DFT-HSE06 predicts that In2GaAl2As5 [C2/m, No. 12] (remark: doubtful: it includes the strain energy of another functional's geometry) has an energy relative to the composition-weighted average of In3Al2As5 and Ga3Al2As5 in their C2/m forms of 7.146 meV per atom.
DFT (LDA) predicts that Cu3Si (tricopper silicide) [P63/mmc, No. 194] has a N(E) within ~0.2 eV of E_F of 0.265 states/eV per atom.
HLE16 predicts that the (110) surface of Al2PAs [I-42d, No. 122] (9.8 Å slab) has an ionization energy of 6.86 eV.
MS-PBEl gives a neutral W vacancy in Nb6WRh [Pm-3] (32-atom cell, from the pure elements) (remark: doubtful: it includes the strain energy of another functional's geometry) a formation energy E_f of 2.98 eV.